DFT results

Mo3Ga4Mn2BeMgO16 (#156), (01-12)-oriented surface by r2SCAN meta-GGA (remark: may be polar) => surface energy 1.56 J m⁻²
PbFrF3 (#160), (21-31)-oriented surface by r²SCAN+rVV10 => surface energy 0.26 J m⁻²
PbDy3B (#221), (110)-oriented surface by r2SCAN meta-GGA => surface energy 1.24 J m⁻²
GaIn2Mg5 (#140), (211)-oriented surface by DFT-LDA => surface energy 0.73 J m⁻²